Fe6Pt5Ni (space group Immm) (+1% biaxial strain in the (100) plane) was studied in PBEsol, where its net magnetic moment μ equals 1.6 μ_B/atom.